DFT results

formula, symmetry, functional, remark, total-energy difference E − E(ordered C2/m) [meV/atom]
SnCd2Pb2Se5, #1, SG4, doubtful: it includes the strain energy of another functional's geometry, -1.584